| Crystal | Space group | Theory | Result |
|---|---|---|---|
| Sc6Sn2CN | P4/mmm, no. 123 | r²SCAN | rigidity modulus 86.6 GPa; Young's modulus 206 GPa; Poisson's coefficient ν 0.19; mass density 4.91 g/cm³; bulk modulus B 112 GPa; AU 0.01 |
| MgCoO2 | P21/m, no. 11 | r2SCAN+U | electron density-of-states effective mass 8.2 mₑ; conduction-band effective DOS at 300 K 5.9e+20 cm⁻³; energy separation to the next conduction band of the same spin 0.08 eV; effective mass of holes 7.7 mₑ; valence-band density-of-states effective mass 12 mₑ; 300 K effective density of valence-band states NV 1.1e+21 cm⁻³ |
| FrNbTe3 | P63mc, no. 186 | r2SCAN+rVV10 | solar energy absorption of an opaque layer 65 %; visible light transmittance of a 10 nm film 60 %; width of the hyperbolic region 0.00 eV; average interband ε₂ between 800 and 2500 nm 13 |
| BPSe4 | I-4, no. 82 | r²SCAN | electron density-of-states effective mass 1.1 mₑ; conduction-band effective DOS at 300 K 2.8e+19 cm⁻³; splitting between the lowest and second-lowest conduction bands 1.20 eV; effective mass of holes 0.52 mₑ; valence-band density-of-states effective mass 0.52 mₑ; 300 K effective density of valence-band states NV 9.4e+18 cm⁻³ |
| Na2NbO3F | P4/nmm, no. 129 | r²SCAN | formation energy from the elements -2.7 eV/atom |
| CaLa3VO8 | Cmcm | HSE | calculated minimum direct band gap 3.97 eV; calculated E_gap with SO coupling 3.94 eV |
| Sc6In2B | Fm-3m, no. 225 | r²SCAN | abs. cross section per particle volume (small sphere in water, 400–700 nm) 17 μm²/μm³; abs. cross section per particle volume (small sphere in water, 700–1350 nm) 4.6 μm²/μm³ |
| Y4Ag | I4/m, no. 87 | r²SCAN | magnetization M 0.0 μ_B/atom |
| Bi2MgRuO6 | P21/c, no. 14 | r²SCAN | logarithmic derivative of the magnetic moment with respect to volume 0.17; bulk modulus B 110 GPa |
| TlYFeCl6 | C2, no. 5 | r2SCAN+U+rVV10 | 3p-projected electron count per Cl site in the occupied bands 5.5; Cl 3p-band center vs. VBM (occupied states) -2.49 eV |
| Nb4C2AsP | P-6m2 | r²SCAN | 4d-projected electron count per Nb site in the occupied bands 4.1; EF-referenced center of mass of the occupied Nb 4d partial DOS -3.84 eV; 2p-projected electron count per C site in the occupied bands 3.2; EF-referenced center of mass of the occupied C 2p partial DOS -4.75 eV; 4s-projected electron count per As site in the occupied bands 1.5; EF-referenced center of mass of the occupied As 4s partial DOS -12.00 eV |
| Ba4SnTeI2 | P2/m | r2SCAN+rVV10 | shortest Ba–Sn distance 3.36 angstrom; shortest Ba–Te distance 3.48 angstrom; shortest Ba–I distance 3.64 angstrom |